DFT results

Formula & Symmetry & System & Method & Remark & Result \\
\hline
4H-SiC & - & vacancy–sulfur defect pair (V$_{Si}$–S$_{C}$), at the h site of C and the k site of Si, spin moment 2 μB in charge state 0 and 1 μB in charge state -1 & HSE06 & the spin is unsure; other motions may carry the capture; the carrier moves to other atoms on the way, and a lower barrier may exist; such barriers missed their lab check, and real ones can be far lower & Marcus capture barrier (electron capture at charge 0) 0.71 eV \\
m-HfO$_2$ & - & nitrogen–titanium defect pair (N$_{i}$–Ti$_{Hf}$), total magnetic moment 1 μB for q = 0 and 0 μB for q = -1 & DD-r²SCAN & one charge is never the lowest (negative U); the host also self-traps holes; such barriers missed their lab check, and real ones can be far lower & Marcus capture barrier (hole capture at charge -1) 0.34 eV \\
wurtzite AlN & P63mc & Pd on Al's site, net spin 2 μB at charge -1 and 1 μB at charge -2 & r²SCAN & such barriers missed their lab check, and real ones can be far lower & Marcus capture barrier (electron capture at charge -1) 0.57 eV; Marcus capture barrier (hole capture at charge -2) 2.35 eV \\